[PBEsol] intermetallic Sr2Zr2Ir4Ga (space group C2/m, monoclinic): density of states within about 0.4 eV of the Fermi level = 0.597 states/eV per atom
[r2SCAN] lead cadmium telluride PbCdTe2 (space group R-3m, rhombohedral), point defect Pb_Te⁰, 28-atom cell, chemical potentials of the pure elements: defect formation energy = 1.87 eV
[PBEsol] MgZnO2, (010) film, about 11 Å thick ({10-10} on the underlying hexagonal axes): electron affinity = 3.49 eV
[PET-OMat-S (machine-learned potential)] Ga4Sb3As (space group P-43m): bulk modulus = 47 GPa
[PBEsol] MgSiN2 (space group R3m, rhombohedral): calculated band gap = 1.57 eV; vs experimental value: MgSiN2 (Pna21): band gap = 5.6 eV (X-ray emission and absorption)
[HSE06] galena (PbS) (space group Fm-3m), (110) surface, 12.7 Å film: calculated band gap = 1.79 eV; vs experimental value: bulk PbS (cubic, Fm-3m): band gap = 0.41 eV (298 K)
[PBE] Pb4TeSSe2 (space group P4mm, tetragonal), (110)-oriented surface, 12.3 Å thick film (remark: doubtful: it includes the strain energy of another functional's geometry): surface energy = 0.13 J/m2
[HSE06@PBE] indium aluminum nitride InAl3N4 (space group P3m1, trigonal), (11-20)-oriented surface, 6.4 Å thick film: calculated smallest direct gap = 2.616 eV